First-principles data

Task: estimate the HSE06 on r2SCAN+rVV10 geometries result for a free-standing (100) film of 6 cation layers cut from monoclinic (P21/c) HfO2 (with 2 NH3 taken up on each face per 27 Å² cell) (remark: not checked against measurements; the lowest empty level may be a vacuum state; sensitive to the arrangement of H; the k-mesh can miss a band edge).
Answer: E_ea averaged over the two sides 0.57 eV and calculated bandgap (counting any surface states) 4.58 eV

Task: estimate the one-shot HSE06 on r2SCAN+rVV10 orbitals and geometries result for an unsupported (010) nanosheet comprising 6 cationic layers of orthorhombic Pca21-Hf0.5Zr0.5O2 (P along c, Hf and Zr ordered on alternate planes, F substituted for 1 O per 27 Å² on each face, 2 F per O removed) (remark: not checked against measurements; the k-mesh can miss a band edge).
Answer: electron affinity E_vac − E_C (bulk E_C, avg. of both faces) 3.88 eV

Q: What does one-shot HSE06 on r2SCAN+rVV10 orbitals and geometries give for an isolated slab with 8 metal-atom layers built from bulk P42/nmc ZrO2 in the (100) orientation (orientation given for a 3.6 × 3.6 × 5.2 Å bulk cell, each surface carrying 3 adsorbed NH3 per 37 Å²) (remark: not checked against measurements; some molecules are loosely bound and turn easily; sensitive to the arrangement of H; the k-mesh can miss a band edge)?
A: The electron affinity E_vac − E_C (bulk E_C, avg. of both faces) is 0.51 eV.